First-principles data

compound & symmetry & functional & density of states N(E) averaged over approximately E_F ± 0.4 eV [states/eV per atom] \\
\hline
Ti2RhNiAg2Al2 & #22 & HSE06 & 0.431 \\